DFT results

1. trigonal Zr3VS2Se6 (P3m1): rev-vdW-DF2 calculated band gap 0.0 eV
2. rhombohedral Bi3SbS2Te4 (R3m), -3.6% biaxial strain in the (0001) plane, other dimensions held: rev-vdW-DF2 (remark: doubtful: two programs disagree under rev-vdW-DF2) strain energy per atom 27.18 meV per atom
3. trigonal CdSb2 (P-3m1): WC calculated band gap 0.0 eV
4. tetragonal Pt2Al (I4/mmm): OFR2 average volume per atom 14 Å^3/atom
5. monoclinic C3H3BrN2O3 (P2_1/m), +1% biaxial strain in the (001) plane: HSE06+D3 average volume per atom 12 Å^3/atom
6. Fe3InSn2 (P6/mmm), at 12 GPa: r2SCAN magnetic moment per atom 0.0 μB per atom
7. fergusonite LuNbO4, on the lattice of DyNbO4: r2SCAN (remark: doubtful) average electron effective mass 1.87 m0
8. tetragonal MgZn2O3 (I-4m2): PBEsol total (electronic + ionic) dielectric constant 8